DFT results

When wurtzite-stannite Cu2CdSiSe4 (element: Cu) is calculated with r²SCAN, initial state alone, the mean initial-state estimate of the Cu 2p3/2 binding energy is 931.19 eV and the range of the initial-state estimates of Cu 2p3/2 over the sites is 0.00 eV.